Computed values

We ran ωB97M-V//ωB97X-D3(BJ) on the gas-phase dissociation Fe(CO)4(CNMe) → Fe(CO)4 + CNMe (CNMe: methyl isocyanide) (remark: not checked against measurements; the double hybrid and the other functionals disagree; a ground state's spin is unsure) and found that its dissociation energy at 0 K is 1.57 eV.

We ran CCSD(T)//ωB97X-D3(BJ) on the gas-phase dissociation GeH2(thf) → GeH2 + THF (thf: tetrahydrofuran) (remark: not checked against measurements) and found that its dissociation energy at 0 K is 0.78 eV.

We ran ωB97M-V//ωB97X-D3(BJ) on the gas-phase dissociation Hf(MeCp)Me → HfMe + MeCp (remark: not checked against measurements; spin-contaminated) and found that its dissociation energy at 0 K is 4.30 eV.

We ran B2GP-PLYP-D3(BJ)//ωB97X-D3(BJ) on gas-phase SnCl3(NH2) fragmentation yielding SnCl3 and NH2 (remark: not checked against measurements) and found that its dissociation energy at 0 K is 2.98 eV.

When the gas-phase dissociation Al(SiH3)Cl → AlCl + SiH3 is calculated with r²SCAN-D4//ωB97X-D3(BJ) (remark: not checked against measurements), the dissociation energy at 0 K is 1.20 eV.

When the gas-phase dissociation WO(OH) → WO + OH is calculated with PBE0-D3(BJ)//ωB97X-D3(BJ) (remark: not checked against measurements; a ground state's spin is unsure), the dissociation energy at 0 K is 4.99 eV.

When the unimolecular decomposition of IF2(g) to IF(g) and F(g) is calculated with PBE0-D3(BJ)//ωB97X-D3(BJ) (remark: not checked against measurements), the dissociation energy at 0 K is 2.14 eV.

When the gas-phase dissociation Se(tBu)Cl → Se(tBu) + Cl is calculated with r²SCAN-D4//ωB97X-D3(BJ) (remark: not checked against measurements), the dissociation energy at 0 K is 2.77 eV.

When Al2Cl6(g) dissociating to AlCl3(g) + AlCl3(g) is calculated with r²SCAN-D4//ωB97X-D3(BJ) (remark: not checked against measurements), the dissociation energy at 0 K is 1.35 eV.

We ran PBE0-D3(BJ)//ωB97X-D3(BJ) on the gas-phase dissociation Sn(NHMe)(NEtMe) → Sn(NEtMe) + NHMe (remark: not checked against measurements) and found that its dissociation energy at 0 K is 2.78 eV.

When the unimolecular decomposition of GeF2Cl(g) to GeF2(g) and Cl(g) is calculated with ωB97M-V//ωB97X-D3(BJ) (remark: not checked against measurements), the dissociation energy at 0 K is 1.56 eV.

We ran CCSD(T)//ωB97X-D3(BJ) on the gas-phase dissociation BMeCl2 → BCl2 + CH3 (remark: not checked against measurements) and found that its dissociation energy at 0 K is 4.49 eV.